DFT results

[PET-OMat-S (machine-learned potential)] NbAu6Ni intermetallic (space group P4/mmm): atomic volume = 17 Å^3/atom
[r2SCAN meta-GGA] MoW2O8 (space group Amm2): electronic density of states near the Fermi level (within about 0.4 eV) = 0.281 states/eV per atom
[DFT-LDA] Sc4ZrRu5 intermetallic (space group P4/mmm), (110)-oriented surface, t_film = 4.5 Å: workfunction = 3.6 eV
[r2SCAN meta-GGA] Lu2GeSiO7 (space group Cm), neutral O vacancy (site 2 of 5), 33-atom cell, from the pure elements: defect formation energy = 6.3 eV